DFT results

Formula; Symmetry; System; Theory; Remark; Nearest-neighbor Br-Mg distance (charge state 0) [Å]; Δr(Br) from the lattice site, q = 0 [Å]
Mg3CdTe4; P-43m, #215; Br-for-Te substitution (BrTe), atomically ordered alloy; r2SCAN+rVV10; this charge state isn't settled; 2.69; 0.69